formula & space group & method & remark & formation enthalpy [eV per atom] & experimental value \\
\hline
CdYb$_{2}$S$_{4}$ thiospinel & - & RPBE & - & -1.29 & - \\
orthorhombic Ba$_{4}$B$_{11}$O$_{20}$F & #36 & RPBE & it relaxed far from the starting structure & -2.56 & - \\
hexagonal Pr$_{2}$O$_{3}$ & - & HSE06+D3 & - & -3.47 & formation enthalpy = -3.78 eV/atom (A-type hexagonal, 298 K) \\
half-Heusler BiPdLa & - & PBE+D3 & - & -0.97 & - \\